| formula | symmetry | system | method | distance from the Rh atom to its nearest neighbour, Se (charge 0) [Å] | displacement of the Rh atom from the lattice site (charge 0) [Å] |
|---|---|---|---|---|---|
| rhombohedral Bi2Se3 | R-3m | Rh on Bi's site | r²SCAN+rVV10 | 2.52 | 0.33 |